| crystal | symmetry | system | method | remark | result |
|---|---|---|---|---|---|
| HfTiO4 | I41md | - | DFT (PBEsol) | - | mean electron mass 1.23 electron masses |
| Ta2MoS8 | Cmmm | - | PET-OMAD-S (machine-learned potential) | - | volume 24.7 Å³ per atom |
| Fe7PtPd6 | P4/mmm | +0.75% biaxial strain in the (001) plane | EAM (force field) | - | energy relative to the unstrained cell 0.554 meV/atom; mean in-plane stress, positive in tension 0.862 GPa |
| Cr2F5 | C2/c | - | r2SCAN meta-GGA | - | calculated band gap 0.72 eV |
| HfGeO4 | I-4m2 | - | DFT (PBEsol) | - | mean electron mass 0.50 electron masses |
| Si7C3 | R3m | - | MEAM (force field) | doubtful: it relaxed to a cell whose proportions differ from the given one's by over 8% | volume 14.1 Å³ per atom |
| ScTeCl | - | two-dimensional crystal, +2% uniaxial strain along a shortest lattice vector, other dimensions held | r2SCAN+rVV10 | - | mean electron mass 0.87 electron masses |
| In5AlAs6 | P-4m2 | at 6 GPa | HSE06@PBE | - | calculated smallest direct gap 1.066 eV |
| C5Si | P3m1 | +0.75% biaxial strain in the (0001) plane | PET-OMat-S (machine-learned potential) | - | volume 7.4 Å³ per atom |
| NaLaZr2O6 | Pmm2 | - | SevenNet-0 (machine-learned potential) | without LO-TO splitting | top optical phonon 738 cm⁻¹ |
| YAlO3 | C2/m | - | DFT (PBEsol) | - | mean electron mass 0.95 electron masses |
| Cu3CoNi2P3 | Amm2 | -1.5% biaxial strain in the (010) plane, other dimensions held | vdW-DF-C09 | - | calculated band gap 0.00 eV |